Simulation summary

PBEsol gives CsZn4SbTe3O16 [P-1] a theoretical density of 5.64 g/cm3 and a signed distance to the hull of all other phases (positive above) of 53 meV/atom.

r2SCAN+rVV10 gives rhombohedral Ca$_{3}$PbSnAs$_{2}$Se$_{2}$ [No. 166] a volume of 27.0 Å³/atom.